| Compound | Symmetry | System | Theory | Result |
|---|---|---|---|---|
| Ba5Ca | Amm2 | neutral vacancy on the Ca sublattice, cell size N_atoms = 36 | HSE06 hybrid DFT | average DOS within approximately ±0.4 eV of the Fermi level 1.374 states/eV per atom |
| Sc6GaN7 | I4/mmm | C incorporated on the N sublattice (site 1 of 4), C doping level: 2.86% | r2SCAN+rVV10 | calculated energy gap between occupied and unoccupied states 0.000 eV |
| Mg2Au3Hg4 | C2/m | - | DFT (PBEsol) | formation energy -0.2 eV atom⁻¹ |
| Mg5Pd4In4 | P-1 | neutral Pd-on-In antisite defect, cell size N_atoms = 26 | MS-B86bl | average DOS within approximately ±0.4 eV of the Fermi level 0.318 states/eV per atom |